Calculated properties

formula	space group	case	method	remark	result
diamond cubic Si	Fd-3m	B on Si's site next to interstitial Cr, charge 0, spin 5/2, about C3v symmetry, nucleus: Si with 4 Si at 2.35 to 2.36 Å, 4.61 Å from the atom with the most spin, mean of 3 alike	PBEsol on HSE06 geometries	-	∫(ρ↑ − ρ↓) dV over the atom's Voronoi cell 0.013 electrons
polar orthorhombic Hf0.5Zr0.5O2 (space group 29) with a cation-site Ge fraction of 6.25%	-	clamped to the polar phase's (111) plane at -1% biaxial strain, in its own lowest orientation, one quasi-random Hf15Zr15Ge2O64 cell	r2SCAN+rVV10	not checked against measurements	short lattice constant of the pseudocubic cell 4.993 angstrom; intermediate edge length of the pseudocubic cell 5.030 angstrom; length of the longest pseudocubic cell edge 5.261 angstrom
bare W(110)	-	reaction Hf(NEtMe)4 → C12H31HfN4* + H* (by C-H scission; Hf(NEtMe)4 = tetrakis(ethylmethylamido)hafnium) at a full inhibitor layer of ethanol (bound by EtOH → C2H5O* + ½ H2; 6.7 per nm²), 1.48 nm² cell	rev-vdW-DF2//r2SCAN+rVV10	not checked against measurements; the inhibitors move aside, over an unknown barrier	energy of the adsorbed products relative to the separated reactants 0.97 eV
4H-SiC	P63mc	interstitial C, 4H polytype, charge +1, spin 1/2, about C1 symmetry, nucleus: C with 4 Si at 1.84 to 1.90 Å, 3.68 Å from the atom with the most spin, mean of 2 alike	r2SCAN on HSE06 geometries	-	∫(ρ↑ − ρ↓) dV over the atom's Voronoi cell 0.032 electrons
the gas-phase reaction InMe2I → InMeI + Me	-	-	PBE0-D3(BJ)	not checked against measurements	bond dissociation energy at 298 K (as an enthalpy) 247.4 kJ mol⁻¹; reaction entropy ΔS_r (298 K, 1 bar) 155 J/(mol K)
non-symmetric (9 2 -1)/(-4 3 -19) boundary between C11b WSi2 crystallites misoriented by 88°	-	-	RPBE	not checked against measurements	grain boundary energy 2.08 J/m^2
TiBr4 + SiH(CH3)3 → TiHBr3 + SiBr(CH3)3 (gas-phase ligand exchange)	-	-	ωB97M-V//ωB97X-D3(BJ)	-	ratio of the Eckart tunneling-corrected to the uncorrected rate constant for the highest TS at 100 °C 1; ratio of the Eckart tunneling-corrected to the uncorrected rate constant for the highest TS at 200 °C 1; ratio of the Eckart tunneling-corrected to the uncorrected rate constant for the highest TS at 300 °C 1; ratio of the Eckart tunneling-corrected to the uncorrected rate constant for the highest TS at 400 °C 1
Al(N(CH3)2)Br2* → AlBr2* + N(CH3)2* over the Al/Sc-terminated Al3Sc (111) surface	-	-	harmonic transition-state theory on r2SCAN+rVV10//rev-vdW-DF2	the same calculation in rev-vdW-DF2 missed its lab check on barriers	log10 of the rate constant of the forward reaction in s⁻¹ at 200 °C 5.4; log10 of the rate constant of the forward reaction in s⁻¹ at 300 °C 6.9; log10 of the rate constant of the forward reaction in s⁻¹ at 400 °C 7.9; log10 of the reverse rate constant in s⁻¹ at 300 °C, per site at unit coverages 8.7; log10 of the reactive uptake coefficient per gas-surface collision at T = 300 °C 0.0
Al2O3-on-Al0.25Ga0.75N heterostructure with (0001) substrate orientation	-	O atom (bonded to 3 Al at 1.74 to 1.84 Å; 2.8 Å from the defect's centre; 5.1 Å into the amorphous Al2O3 from the interface at the Ga face (0001) of Al0.25Ga0.75N) at an O vacancy (charge 0; 3.2 Å into the amorphous Al2O3 from the interface at the N face (000-1) of Al0.25Ga0.75N) in a stack	PBEsol ΔSCF on HSE06 geometries	atoms' shifts narrowly missed their lab check; one small model of the interface; the glass has partly ordered	O 1s chemical shift relative to the same atom in the absence of the defect -0.04 eV; initial-state component of the O 1s CLS vs. the same atom in the defect-free cell 0.25 eV; core-hole screening contribution to the O 1s shift with respect to the same atom in the absence of the defect -0.29 eV
the reaction Mo(N(CH3)2)2(NH)* → Mo(HN(CH3)2)(N(CH3)2)N* on Mo/N-terminated β-Mo2N(001)	-	-	rev-vdW-DF2	this method puts whole depositions too far uphill	ΔE_r (each adsorbed species calculated separately) 0.37 eV
adsorbate-free Mo(110)	-	C atom (bonded to 2 F and C, and to Mo of the surface) of intact adsorbed hexafluorobutadiene, coverage 0.89 per nm²	r2SCAN+rVV10	at best metastable, as a reacted form is lower	distance from C to its nearest bonded F neighbour 1.36 angstrom; C-F bond length (max) 1.39 angstrom; C–C bond length 1.52 angstrom; d(C–Mo_surf) 2.13 angstrom; height above the topmost non-hydrogen atom of the adsorbate-free surface 2.1 angstrom
interstitial H in a non-crystalline In-Ga-Zn mixed oxide (In:Ga:Zn = 4:1:1 by moles of metal)	-	mean over sites, Fermi level at the conduction band minimum, against ½H2	HISS	a learned potential made the glass; not checked against measurements; some of its traps are shallow in r2SCAN, and may ionise in a larger cell	E_f (q = -1) 0.53 eV